First-principles data

## Cl–Si bond scission of SiCl* to Cl* + Si* over Rh(100)
rev-vdW-DF2 results
remark: not checked against measurements
reaction energy (each species adsorbed separately): -0.25 eV

## SiH2I2* → SiHI2* + H* on CsCl-type RuSi(110), Ru/Si termination, 3.1 PF3 per nm² precoverage, in-plane cell area 0.97 nm²
optB88-vdW//rev-vdW-DF2 results
remark: not checked against measurements; it may split as it lands
reaction energy (each species adsorbed separately): -0.96 eV

## SiH3Cl(ads) → SiH3(ads) + Cl(ads) over Cl-precovered (6.9 per nm²) Ni/Si-terminated NiSi(111), in-plane cell area 1.16 nm²
rev-vdW-DF2 results
remark: not checked against measurements; the layer rearranges into a higher form than its reference, and a lower one may exist
reaction energy (each species adsorbed separately): -0.10 eV

## dried amorphous SiO2, with strained, exposed Si and 1.4 free OH per nm², reaction O-H* + SiH3(NiPr2) → O-SiH3* + HNiPr2 (first ligand exchange), in-plane supercell area of 1.45 nm²
HSE06-D3(BJ)//r2SCAN+rVV10 results
remark: not checked against measurements; one patch of a glass that a learned potential made
reaction energy (from the separated reactants to the separated products): -0.84 eV
reaction energy (from the separated reactants to the separated products, at the best site found): -0.90 eV
reaction energy (from the separated reactants to the adsorbed products, before desorption): -1.56 eV
desorption energy of the gaseous product: 0.72 eV